{"compound": "low-cristobalite SiO2(101) carrying 4.9 single (Q³) SiOH groups per 100 Å²", "system": "reaction Sn-O-H* + Zr(NMe2)4 → Sn-O-Zr(NMe2)3* + HNMe2 (next cycle's ligand exchange; following O-H* + SnCl4 → O-SnCl3* + HCl and then O-SnCl3* + H2O → O-SnCl2(OH)* + HCl and then O-SnCl2(OH)* + H2O → O-SnCl(OH)2* + HCl and then O-SnCl(OH)2* + H2O → O-Sn(OH)3* + HCl; the grafted Sn is bonded to one O and one OH of the surface), A_cell = 1.63 nm²", "method": "r2SCAN+rVV10", "remark": "the starting surface has a lower form", "d_Zr–O (newly formed bond, final state) [angstrom]": 2.03}